Q: What does r²SCAN + T-matrix and Boltzmann transport give for a Mo-for-C substitution (Mo_{C}) in 3C-SiC (F-43m, No. 216) (charge state +2, off-center Mo, free-carrier scattering neglected, defect concentration 1×10²⁰ cm⁻³, 300 K, RTA) (remark: this method missed its lab check on dopants that give free carriers; the defect's scattering is probably a little low; may not be converged in the phonon mesh)?
A: The phonon frequency (below which 50% of the heat is carried) is 1.9 THz and the phonon mean free path (below which 50% of the heat is carried) is 3100 nm.